{"compound": "triclinic Ba₃Sr₃Ca₈", "space_group": "P-1, No. 2", "system": "Vac_Ca⁰ defect (next to 2 Ba, 6 Ca and 4 Sr), 28-atom cell, chemical potentials of the pure elements", "method": "hybrid DFT (HSE06)", "remark": "doubtful: it includes the strain energy of another functional's geometry", "formation energy [eV]": 1.02}
{"compound": "orthorhombic YScN₂", "space_group": "Pmm2, No. 25", "system": "Sc_Y⁰ defect (site 3 of 4), 32-atom cell, chemical potentials of the pure elements", "method": "mBEEF", "remark": "doubtful: it includes the strain energy of another functional's geometry", "formation energy [eV]": -0.32}
{"compound": "cubic ordered ScSe₀.₂₅S₀.₇₅", "space_group": "Pm-3m, No. 221", "system": "Vac_Sc⁰ defect (next to 4 S and 2 Se), 32-atom cell, chemical potentials of the pure elements", "method": "OFR2", "remark": "doubtful: it includes the strain energy of another functional's geometry", "formation energy [eV]": 0.55}
{"compound": "TiTaCu2Ge4", "space_group": "P4mm", "system": "neutral Ge vacancy (next to 4 Ge, 2 Ta and 2 Ti), 32-atom cell, from the pure elements", "method": "AM05", "remark": "doubtful: it includes the strain energy of another functional's geometry", "formation energy [eV]": 1.51}
{"compound": "Mo3VS5Se3", "space_group": "P3m1", "system": "neutral Se vacancy (site 2 of 3), 36-atom cell, from the pure elements", "method": "DFT-LDA", "remark": "doubtful: it includes the strain energy of another functional's geometry", "formation energy [eV]": 2.93}
{"compound": "MgScZn3", "space_group": "P21/m", "system": "neutral Sc interstitial, 40-atom cell, from the pure elements", "method": "DFT (r2SCAN)", "formation energy [eV]": 1.61}
{"compound": "trigonal La₂H₂Cl₃I", "space_group": "P3m1, No. 156", "system": "Clᵢ⁰ defect, 32-atom cell, chemical potentials of the pure elements", "method": "r2SCAN+D3(BJ)", "formation energy [eV]": 1.35}
{"compound": "Ge5S2SeTe2", "space_group": "P1", "system": "neutral Ge vacancy (site 4 of 5), 50-atom cell, from the pure elements", "method": "DFT (r2SCAN)", "remark": "doubtful: it includes the strain energy of another functional's geometry", "formation energy [eV]": -0.68}
{"compound": "monoclinic Ga₅N₂P₂Sb", "space_group": "Cm, No. 8", "system": "Vac_P⁰ defect (site 2 of 2), 30-atom cell, chemical potentials of the pure elements", "method": "DFT (r2SCAN)", "formation energy [eV]": 2.87}
{"compound": "cubic V₆IrAl", "space_group": "Pm-3, No. 200", "system": "Va_V⁰ defect, 32-atom cell, chemical potentials of the pure elements", "method": "hybrid DFT (HSE06)", "remark": "doubtful: it includes the strain energy of another functional's geometry", "formation energy [eV]": 3.42}
{"compound": "tetragonal Cr₈Rh", "space_group": "I4/mmm, No. 139", "system": "Vac_Cr⁰ defect (14-fold site), 27-atom host supercell, Rh-rich regime", "method": "hybrid DFT (HSE06)", "remark": "doubtful: it includes the strain energy of another functional's geometry", "formation energy [eV]": 3.21}
{"compound": "monoclinic BaPtPd₂", "space_group": "C2/m, No. 12", "system": "Vac_Pd⁰ defect, 36-atom cell, chemical potentials of the pure elements", "method": "DFT (r2SCAN)", "formation energy [eV]": 1.44}
{"compound": "cubic MgY₃N", "space_group": "Pm-3m, No. 221", "system": "Yᵢ⁰ defect, 40-atom cell, chemical potentials of the pure elements", "method": "optB88-vdW", "remark": "doubtful: it includes the strain energy of another functional's geometry", "formation energy [eV]": 3.83}
{"compound": "monoclinic Bi₃SbSTe₅", "space_group": "Cm, No. 8", "system": "Vac_Bi⁰ defect (site 2 of 3), 30-atom cell, chemical potentials of the pure elements", "method": "DFT-LDA", "formation energy [eV]": 2.39}
{"compound": "trigonal MgLaSn", "space_group": "P31m, No. 157", "system": "Snᵢ⁰ defect, 27-atom cell, chemical potentials of the pure elements", "method": "hybrid DFT (HSE06)", "remark": "doubtful: it includes the strain energy of another functional's geometry", "formation energy [eV]": 1.04}
{"compound": "Y3InN2", "space_group": "P63/mmc", "system": "neutral Y-on-In antisite, 36-atom cell, from the pure elements", "method": "DFT (PBEsol)", "formation energy [eV]": 1.41}
{"compound": "orthorhombic HfTiBi", "space_group": "Pnma, No. 62", "system": "Bi_Hf⁰ defect, 24-atom cell, chemical potentials of the pure elements", "method": "DFT (r2SCAN)", "formation energy [eV]": 2.30}
{"compound": "rhombohedral Ca₂SnBiO₆", "space_group": "R3, No. 146", "system": "Vac_Ca⁰ defect (site 1 of 2), 30-atom cell, chemical potentials of the pure elements", "method": "MACE-MPA-0 (machine-learned potential)", "formation energy [eV]": 7.68}
{"compound": "trigonal Ta₂Sn₃S₂Se₈", "space_group": "P3m1, No. 156", "system": "Vac_Se⁰ defect (site 6 of 8), 45-atom cell, chemical potentials of the pure elements", "method": "SCAN+rVV10", "remark": "doubtful: it includes the strain energy of another functional's geometry", "formation energy [eV]": 1.38}
{"compound": "Sb6S4Se2Te3", "system": "neutral Sb vacancy (site 5 of 6) in a sheet, 30-atom cell, from the pure elements", "method": "PET-OMat-S (machine-learned potential)", "formation energy [eV]": 1.35}
{"compound": "trigonal Zr₆IrSb₂", "space_group": "P31m, No. 157", "system": "Vac_Sb⁰ defect, 27-atom cell, chemical potentials of the pure elements", "method": "SevenNet-0 (machine-learned potential)", "formation energy [eV]": 3.16}
{"compound": "cubic Pt₇Ag", "space_group": "Fm-3m, No. 225", "system": "Pt_Ag⁰ defect, 32-atom host supercell, Ag-rich regime", "method": "TM", "remark": "doubtful: it includes the strain energy of another functional's geometry", "formation energy [eV]": 0.36}
{"compound": "tetragonal CaLa₂Zn", "space_group": "P4/mmm, No. 123", "system": "Vac_La⁰ defect, 32-atom cell, chemical potentials of the pure elements", "method": "rev-vdW-DF2", "remark": "doubtful: it includes the strain energy of another functional's geometry", "formation energy [eV]": 1.63}
{"compound": "orthorhombic ordered Zr₀.₇₅Ti₀.₂₅N", "space_group": "Cmmm, No. 65", "system": "Hᵢ⁰ defect, 32-atom cell, chemical potentials of the pure elements", "method": "PET-OMat-S (machine-learned potential)", "formation energy [eV]": 1.38}